Computed values

At the DFT (r2SCAN) level, V_Ga near the Al<sub>2</sub>O<sub>3</sub>/In<sub>0.5</sub>Ga<sub>0.5</sub>As(110) interface (In<sub>0.5</sub>Ga<sub>0.5</sub>As side of interface 2, 9.1 Å in, lower In<sub>0.5</sub>Ga<sub>0.5</sub>As (110) face against Al<sub>2</sub>O<sub>3</sub>, 4 As first neighbours) (remark: one site in one model; a metastable level in HSE06; the same calculation in HSE06 missed its lab check) shows a (-1/-2) charge transition level above the VBM of In<sub>0.5</sub>Ga<sub>0.5</sub>As of 0.04 eV.